Computed values

| Formula | Case | Method | Remark | Adsorption energy (negative if bound) [eV] |
|---|---|---|---|---|
| 3-hexyne adsorbed on amorphous SiO2 with 2.1 OSiMe3 and 2.1 OH per nm² | coverage 0.69 per nm², intact | rev-vdW-DF2//r2SCAN+rVV10 | not checked against measurements; distant slab atoms move, so it may depend on the cell's size; one small patch, and a learned potential made the glass; the surface is metastable, as it has a lower form; at best metastable, as a reacted form is lower in r2SCAN+rVV10 | -0.58 |